Calculated properties

| Compound | Space group | Case | Functional | Remark | Resonant phonon-scattering frequency [THz] |
|---|---|---|---|---|---|
| zinc blende BP | - | substitutional Ge on the P site (Ge$_\text{P}$), net charge -1 e | r2SCAN + T-matrix | not checked against measurements | 5.6 |
| cubic BAs | F$\bar{4}$3m | interstitial Zn atom (Zn$_\text{i}$), net charge +2 e | r2SCAN + T-matrix | not checked against measurements | 3.6 |
| 3C-SiC | F-43m | Ta on Si's site, charge +1 | HSE06 (partly with r2SCAN force constants) + T-matrix | not checked against measurements; the defect's scattering is probably a little low; a weak resonance can come from the cell's size; from a small supercell, whose images affect the defect strongly | 3.9 |
| zinc blende Ge$_{0.5}$Si$_{0.5}$ | F$\bar{4}$3m | substitutional Y on the Si site (Y$_\text{Si}$), ordered model, q = +1, Y relaxed off-site | HSE06 (partly with r2SCAN force constants) + T-matrix | not checked against measurements; rough, as its electronic state depends on the k-points; the real, disordered material conducts heat much less well | 1.3 |
| zinc blende InP | - | substitutional Au on the In site (Au$_\text{In}$), neutral charge state, spin magnetic moment 2 μ$_{B}$ | r2SCAN + T-matrix | not checked against measurements; leaves out scattering by the defect's spin or reorientation; sensitive to a small gap between the defect's levels | 0.88 |
| c-Si | - | Ge at a substitutional site (Ge$_\text{Si}$), charge state q = 0 | PBEsol (partly with r2SCAN force constants) + T-matrix | not checked against measurements | 3.0 |
| diamond (C) | - | Ca at a substitutional site (Ca$_\text{C}$), net charge -2 e | PBEsol (partly with r2SCAN force constants) + T-matrix | not checked against measurements; from a small supercell, whose images affect the defect strongly | 3.9 |
| sapphire (Al$_{2}$O$_{3}$) | - | substitutional Sb on the Al site (Sb$_\text{Al}$), relaxed off-site Sb configuration, -2 charge state | r2SCAN + T-matrix | not checked against measurements; the defect's scattering is probably a little low; a weak resonance can come from the cell's size; the change in the bonds probably reaches beyond the atoms calculated | 4.0 |